Computed values

clean Ru(0001) surface, dicobalt hexacarbonyl tert-butylacetylene adsorbed on a full inhibitor layer of (dimethylamino)trimethylsilane (bound by SiMe3(NMe2) → SiC5H14N* + ½ H2; 1.9 per nm²), lateral cell area: 1.57 nm² by rev-vdW-DF2//r²SCAN+rVV10 (remark: not checked against measurements; it binds more strongly between the inhibitors) -> molecular E_ads, negative for exothermic adsorption -0.54 eV
clean Cu(100) surface, reaction [C4H9S]* + Hf(NMe2)4 → NMe2* + [C4H9S]Hf(NMe2)3 (Hf(NMe2)4 = tetrakis(dimethylamido)hafnium) at a full inhibitor layer of butanethiol (bound by BuSH → C4H9S* + ½ H2; 5.9 per nm²), less one molecule per cell,, lateral cell area: 1.01 nm² by rev-vdW-DF2//r²SCAN+rVV10 (remark: not checked against measurements; a surface atom is drawn up, over an unknown barrier; an inhibitor lifts off the surface, over an unknown barrier; from a constrained structure, not a true saddle; the reference layer relaxed to a lower form) -> saddle-point energy relative to the isolated reactants 2.12 eV, E_a from the adsorbed state 2.73 eV
OH-terminated amorphous Al2O3 (7.2 OH nm⁻²), reaction O-H* + ZnEt2 → O-ZnEt* + C2H6 (ZnEt2 = diethylzinc) at a full inhibitor layer of (dimethylamino)trimethylsilane (bound by SiMe3(NMe2) + H* → SiC3H9* + C2H7N; 2.7 per nm²), less one molecule per cell,, A = 1.11 nm², P = 10 Pa by transition-state theory on ωB97M-V//r²SCAN+rVV10 (remark: not checked against measurements; one patch of a glass that a learned potential made; the slab has a lower form; with estimated vibrations) -> Arrhenius activation energy at 250 °C, relative to the adsorbed state 0.59 eV, log10 k_fwd (k_fwd in s⁻¹, adsorbed reactant) at 250 °C 7.5, log10(k_−1/s⁻¹) for the reverse step at 250 °C -6.3, Arrhenius activation energy for desorption of the gaseous product at 250 °C 0.35 eV, log10[k_des(product) (s⁻¹)] at 250 °C 11.6, log10 of the reaction probability at 250 °C 0.0
SiOCH model surface of methylated a-SiO2 (2.8 Si-CH3/nm², 1.4 OH/nm²), reaction O-H* + NiCp2 → O-Ni(C5H5)* + CpH (NiCp2 = bis(cyclopentadienyl)nickel), lateral cell area: 1.45 nm² by HSE06-D3(BJ)//r²SCAN+rVV10 (remark: not checked against measurements; one patch of a glass that a learned potential made; the slab may have a lower form) -> reaction energy to the adsorbed products, relative to the separated reactants -0.30 eV, overall reaction energy, separated reactants to separated products 0.28 eV, reaction energy from the separated reactants to the separated products, with the surface annealed 0.14 eV, desorption energy of the gaseous by-product 0.58 eV
w-CoO(0001) with a bridging OH density of 5.7 × 10¹⁴ cm⁻² (Co native oxide model), MoO2Cl2 adsorbed on a full inhibitor layer of butanethiol (bound by BuSH + OH* → C4H9S* + H2O; 5.7 per nm²), lateral cell area: 1.40 nm² by r²SCAN+rVV10 -> shortest distance from the molecule's Mo to an inhibitor's H 3.02 Å, precursor Mo height above the top non-hydrogen atom of the undisturbed layer 2.4 Å, net QTAIM (Bader) charge of the adsorbed species -0.15 e
GaN(0001) fully covered by OH and H2O in a 3:1 ratio, one per top Ga site, reaction MoF6 → MoF5* + F*, lateral cell area: 1.05 nm² by optB88-vdW//r²SCAN+rVV10 (remark: not checked against measurements; other bonds change too; the polar slab has an unscreened field; the slab has a lower form) -> reaction energy from the separated reactants to the adsorbed products, with the surface annealed -1.76 eV
bare tetragonal W2N(001), of the β-Mo2N type, bis(ethylcyclopentadienyl)ruthenium adsorbed on a full inhibitor layer of (dimethylamino)trimethylsilane (bound by SiMe3(NMe2) → SiC5H14N* + ½ H2; 2.0 per nm²), 1.46 nm² cell by transition-state theory on r²SCAN+rVV10 (remark: not checked against measurements; its electronic state is in doubt; the slab has a lower form; with estimated vibrations) -> Arrhenius activation energy E_a,des for desorption of the intact molecule, T = 250 °C 0.95 eV, log10 A (s⁻¹), molecular desorption, 250 °C 18.2, log10(k_des/s⁻¹) for molecular desorption at 150 °C 6.9, log10(k_des/s⁻¹) for molecular desorption at 250 °C 9.1, log10(k_des/s⁻¹) for molecular desorption at 350 °C 10.6
amorphous Si3N4 film surface with NH2 and NH site densities of 4.3 and 4.3 nm⁻², respectively, HfCl4 adsorbed on a full inhibitor layer of phenol (bound by phenol → C6H5O* + H*; 1.7 per nm²), less one molecule per cell,, A = 1.16 nm², P = 10 Pa by transition-state theory on HSE06-D3(BJ)//r²SCAN+rVV10 (remark: not checked against measurements; one patch of a glass that a learned potential made; the slab has a lower form; with estimated vibrations) -> log10 of the fractional coverage of physisorbed or chemisorbed intact molecules in equilibrium with the gas at 250 °C, not counting reactions 0.0
clean Ir(111) surface, inhibitor layer of (dimethylamino)trimethylsilane (bound by SiMe3(NMe2) → SiC5H14N* + ½ H2), lateral cell area: 1.59 nm² by RPBE//r²SCAN+rVV10 (remark: r2SCAN+rVV10 missed its lab check on layers' densities and losses) -> saturation density of molecules, until sites are exhausted or further molecules bind over 0.8 eV more weakly than the first 1.9 molecules per nm²
Mo(110) with a (2×1) array of threefold-coordinated O adatoms at a coverage of 0.5 ML, reaction Ru(tmm)(CO)3 → Ru(tmm)(CO)2* + CO* (Ru(tmm)(CO)3 = tricarbonyl(trimethylenemethane)ruthenium), lateral cell area: 1.12 nm² by optB88-vdW//r²SCAN+rVV10 (remark: r2SCAN+rVV10 missed its lab check on barriers; a lower, reacted state exists) -> E_a from the adsorbed state 0.30 eV
amorphous HfO2 with 6.7 OH per nm², reaction O-H* + HfCpCl3 → O-HfCl3* + CpH (HfCpCl3 = trichloro(cyclopentadienyl)hafnium) at a full inhibitor layer of acetic acid (bound by AcOH + OH* → C2H3O2* + H2O; 6.7 per nm²), less one molecule per cell,, 1.19 nm² cell, gas at 10 Pa by transition-state theory on rev-vdW-DF2//r²SCAN+rVV10 (remark: not checked against measurements; a lower path may exist; a surface atom is drawn up, over an unknown barrier; an unconfirmed saddle; one patch of a glass that a learned potential made; the top may be a constrained point on the way into the layer; with estimated vibrations) -> Arrhenius activation energy at 250 °C, relative to the adsorbed state 1.82 eV, log10 k_fwd (k_fwd in s⁻¹, adsorbed reactant) at 250 °C -4.4, log10(k_−1/s⁻¹) for the reverse step at 250 °C 1.4, log10 of the reaction probability at 250 °C -13.6
bare TiN(100), reaction [CH3O3S]* + Mo(CO)6 → [CH3O3S]Mo(CO)5* + CO at a full inhibitor layer of methanesulfonic acid (bound by MeSO3H → CH3SO3* + ½ H2; 5.6 per nm²), 1.78 nm² cell, gas at 10 Pa by transition-state theory on rev-vdW-DF2//r²SCAN+rVV10 (remark: not checked against measurements; with estimated vibrations) -> Arrhenius activation energy at 250 °C, relative to the adsorbed state 1.46 eV, log10 k_fwd (k_fwd in s⁻¹, adsorbed reactant) at 250 °C -3.4, log10(k_−1/s⁻¹) for the reverse step at 250 °C 9.3, log10 of the reaction probability at 250 °C -18.2
clean W(110) surface, reaction [C4H9S]* + Hf(MeCp)2Me(OMe) → Me* + [C4H9S]Hf(MeCp)2(OMe) (Hf(MeCp)2Me(OMe) = methoxo(methyl)bis(methylcyclopentadienyl)hafnium) at a full inhibitor layer of butanethiol (bound by BuSH → C4H9S* + ½ H2; 6.1 per nm²), A = 1.48 nm², P = 10 Pa by transition-state theory on r²SCAN+rVV10 (remark: not checked against measurements; an inhibitor lifts off the surface, over an unknown barrier; from a constrained structure, not a true saddle; with estimated vibrations) -> log10(A / s⁻¹) for the reaction from the adsorbed state at 250 °C 9.7, log10 k_fwd (k_fwd in s⁻¹, adsorbed reactant) at 250 °C -72.7
a-MoO3 surface (4.1 OH nm⁻²) representing the native oxide of molybdenum, MoCl5 adsorbed on a full inhibitor layer of butylphosphonic acid (bound by BuPO3H2 + OH* → PC4H10O3* + H2O; 3.4 per nm²), less one molecule per cell,, lateral cell area: 1.46 nm² by rev-vdW-DF2//r²SCAN+rVV10 (remark: not checked against measurements; includes a rearrangement of the surface; one patch of a glass that a learned potential made; the reference layer relaxed to a lower form) -> molecular E_ads, negative for exothermic adsorption -0.94 eV
disordered RuO2 layer on Ru(0001), with 3.8 OH per nm² (a model of ruthenium's native oxide), reaction O-H* + Mo(NtBu)2(NMe2)2 → O-Mo(NtBu)(NHtBu)(NMe2)2* (Mo(NtBu)2(NMe2)2 = bis(tert-butylimido)bis(dimethylamido)molybdenum), lateral cell area: 1.57 nm² by r²SCAN+rVV10 (remark: this method missed its lab check on barriers; a structure isn't fully relaxed; its electronic state is in doubt; one patch of a glass that a learned potential made) -> saddle-point energy relative to the isolated reactants -2.33 eV
Si0.5Ge0.5(100)-(2×1), with one H on each dimer atom, reaction MoCl5 → MoCl4* + Cl* (opening one of the surface's Si-Ge bonds), 1.22 nm² cell by optB88-vdW//r²SCAN+rVV10 (remark: r2SCAN+rVV10 missed its lab check on barriers; a higher saddle may lie on the way; its electronic state is in doubt; one random arrangement of the alloy; other bonds change too) -> E_a from the adsorbed state 0.99 eV, saddle-point energy relative to the isolated reactants 0.00 eV
unpassivated (111)-oriented CoSi2 with a terminal Si-Co-Si trilayer, reaction Ru(tmm)(CO)3 → Ru(tmm)(CO)2* + CO* (with further changes of bonds; Ru(tmm)(CO)3 = tricarbonyl(trimethylenemethane)ruthenium), lateral cell area: 1.10 nm² by r²SCAN+rVV10 (remark: not checked against measurements; other bonds change too) -> reaction energy to the adsorbed products, relative to the separated reactants -3.14 eV
4H-SiC(0001) with 1 ML of H (one atop each surface Si), tricarbonyl(2,3-dimethylbutadiene)ruthenium adsorbed, lateral cell area: 0.98 nm² by r²SCAN+rVV10 (remark: on the hexagonally stacked one of this polytype's two terraces) -> dipole moment change per cell upon adsorption (positive end outward = positive) -0.03 e Å, ZPVE contribution to the adsorption energy 0.01 eV, molar entropy of adsorption (harmonic) at 250 °C and 1 bar -184 J/(mol K)